Computed values

Task: estimate the HSE06 hybrid DFT result for ordered InP0.25As0.25Sb0.5 [Pmm2, #25] (external pressure of 6 GPa).
Answer: calculated band gap 0.81 eV

Q: What does MACE-MPA-0 (machine-learned potential) give for ordered GaP0.8Sb0.2 [Cm, #8]?
A: The volume is 22.4 Å^3/atom.

Task: estimate the r2SCAN+SOC result for AlLaSn [P63/mmc, #194].
Answer: volume 26.8 Å^3/atom

Q: What does r2SCAN meta-GGA give for FeAu5 [Cmmm, #65] (lattice fixed to that of PdAu5)?
A: The DOS near EF (about ±0.2 eV) is 0.441 states/eV per atom, the electron spin polarization in an energy window around EF is -41.50 % and the largest on-site spin moment is 3.430 μ_B.

Q: What does rVV10 give for LaBrI2 [Cmcm, #63] (under biaxial strain of +3% in the (010) plane, other dimensions fixed)?
A: The lowest zone-center optical phonon frequency (negative if imaginary) is 43.95 cm^-1.

Task: estimate the r2SCAN meta-GGA result for FeCoAl2 [Fm-3m, #225] (external pressure of 5 GPa).
Answer: volume 11.1 Å^3/atom

Task: estimate the SOGGA result for Au2CuIn2Sn [R3m, #160].
Answer: DOS near EF (about ±0.2 eV) 0.352 states/eV per atom

Task: estimate the GAM result for HfZr5Al3N3 [Cm, #8] (lattice fixed to that of HfZr5Ga3N3).
Answer: calculated band gap 0.00 eV

Q: What does DFT (PBEsol) give for Be2CdHgSe4 [I-4] (remark: without LO-TO splitting)?
A: The maximum zone-center phonon frequency (no LO-TO splitting) is 500 cm^-1.

Task: estimate the DFT (PBEsol) result for SnTaNbO6 [Cm] (+0.5% biaxial strain in the (001) plane).
Answer: volume 14.5 Å^3/atom

Q: What does DFT (PBEsol) give for ZrNbTiN3 [P-3m1]?
A: The C33 is 604.0 GPa, the C44 is 128.3 GPa, the Poisson's ratio (Voigt–Reuss–Hill average) is 0.263, the longitudinal sound velocity vl (polycrystalline) is 8.451 km/s, the polycrystalline shear wave velocity is 4.790 km/s and the elastic Debye temperature θD is 724.3 K.

Q: What does DFT (PBEsol) give for CsInO2 [R3m, #160]?
A: The C13 is 36.66 GPa, the C33 is 177.5 GPa, the C44 is 17.17 GPa, the Poisson's ratio (Voigt–Reuss–Hill average) is 0.325, the longitudinal sound velocity vl (polycrystalline) is 4.481 km/s and the polycrystalline shear wave velocity is 2.284 km/s.

Task: estimate the PET-OMat-S (machine-learned potential) result for Ca2PdNiZn [Imm2, #44] (-1.5% (001) biaxial strain).
Answer: volume 20.2 Å^3/atom

Task: estimate the DFT (PBEsol) result for L12 VIr3 (lattice fixed to that of TiIr3).
Answer: bulk resistivity at room temperature 13.4 μΩ·cm

Task: estimate the r2SCAN meta-GGA result for TaIr2Cu [Immm, #71].
Answer: lattice parameter a 4.009 Å, unit-cell edge length b 4.013 Å, unit-cell edge length c 7.185 Å, mass density 18.07 g/cc, avg. NN distance rNN 2.691 Å and avg. distance from Cu to its 12 NNs 2.740 Å

Task: estimate the SevenNet-0 (machine-learned potential) result for ZrSi3C4 [P-4m2, #115] (remark: doubtful: the cell is unstable against strain in DFT).
Answer: C44 57.26 GPa, Poisson's ratio (Voigt–Reuss–Hill average) 0.346, longitudinal sound velocity vl (polycrystalline) 8.533 km/s, polycrystalline shear wave velocity 4.144 km/s and elastic Debye temperature θD 608.2 K